Computed values

According to DFT (r2SCAN), Sc6Ir5Zn [#71] has an interband ε2 (0.5 eV) of 59, an interband ε2 (0.75 eV) of 79, an interband ε2 (1 eV) of 73, an interband ε2 (1.25 eV) of 40, an interband ε2 (1.5 eV) of 25 and an interband ε2 (2 eV) of 11.

According to DFT (r2SCAN), NiRhZn2 [#123] has an interband ε2 (0.5 eV) of 28, an interband ε2 (0.75 eV) of 29, an interband ε2 (1 eV) of 27, an interband ε2 (1.25 eV) of 24, an interband ε2 (1.5 eV) of 23 and an interband ε2 (2 eV) of 19.

At the DFT (r2SCAN) level, Mg2Au3In [#123] shows an interband ε2 (3 eV) of 4.2 and an interband ε2 (5 eV) of 3.2.

At the DFT (r2SCAN) level, Ca3PdGe3 [#63] shows an interband ε2 (0.5 eV) of 5.3, an interband ε2 (0.75 eV) of 15, an interband ε2 (1 eV) of 25, an interband ε2 (1.25 eV) of 28, an interband ε2 (1.5 eV) of 23 and an interband ε2 (2 eV) of 15.

At the DFT (r2SCAN) level, Zr4InGe [P4/mcc] shows an interband ε2 (0.5 eV) of 59, an interband ε2 (0.75 eV) of 33, an interband ε2 (1 eV) of 34, an interband ε2 (1.25 eV) of 26, an interband ε2 (1.5 eV) of 19 and an interband ε2 (2 eV) of 18.

According to DFT (r2SCAN), Ca3Mg2Au4 [C2/m] has an interband ε2 (3 eV) of 5.0 and an interband ε2 (5 eV) of 4.5.

According to DFT (r2SCAN), Pt2InBi2 [#11] has an interband ε2 (0.5 eV) of 66, an interband ε2 (0.75 eV) of 59, an interband ε2 (1 eV) of 51, an interband ε2 (1.25 eV) of 34, an interband ε2 (1.5 eV) of 28 and an interband ε2 (2 eV) of 20.

At the DFT (r2SCAN) level, Zr3IrPd2 [#65] shows an interband ε2 (0.5 eV) of 87, an interband ε2 (0.75 eV) of 64, an interband ε2 (1 eV) of 46, an interband ε2 (1.25 eV) of 34, an interband ε2 (1.5 eV) of 22 and an interband ε2 (2 eV) of 12.